compound & space group & expt. & theory & remark & heat of formation [eV atom⁻¹] \\
\hline
Cd2MgSTe2 & Cm, no. 8 & - & r2SCAN meta-GGA & - & -0.83 \\
W3TiC2Si2 & P3m1, no. 156 & - & PBEsol+SOC & doubtful: it includes the strain energy of another functional's geometry & -0.24 \\
Ta2WTiC4 & Cmmm, no. 65 & - & MACE-MPA-0 (machine-learned potential) & - & -0.55 \\
NbWRu6Si4 & I4/mmm, no. 139 & - & r2SCAN meta-GGA & - & -0.52 \\
ZrTiCl5F & I4mm, no. 107 & - & r2SCAN meta-GGA & not the ground state & -2.17 \\
AgAuZnSiSe4 & I-4, no. 82 & - & optB88-vdW & doubtful: it includes the strain energy of another functional's geometry & -0.25 \\
Si10GeC & Cm, no. 8 & - & PET-OMat-S (machine-learned potential) & - & 0.13 \\
Sr6GeO8 & Fm-3m & - & WC & doubtful: it includes the strain energy of another functional's geometry & -2.59 \\
Nb2VC3 & P4/mmm, no. 123 & - & r2SCAN meta-GGA & - & -0.60 \\
CsH2I & Pmmn & - & r²SCAN+D4 & - & -0.96 \\
Hf2TiRh3 & P4/mmm, no. 123 & - & SCAN+rVV10 & doubtful: it includes the strain energy of another functional's geometry & -0.93 \\
Sn2PbSi & C2/m & - & DFT-LDA & - & 0.20 \\
TaNbSi2P2 & P4mm, no. 99 & - & BEEF-vdW & - & -0.62 \\
Ag3TaS2Te2 & C2, no. 5 & - & r2SCAN meta-GGA & - & -0.35 \\
LiScSeTe & P3m1, no. 156 & - & DFT (PBEsol) & - & -1.34 \\
alpha-WO3 & P4/ncc, no. 130 & WO3 (P21/c): formation enthalpy -2.122 eV/atom (298 K) & DFT (PBEsol) & - & -2.20 \\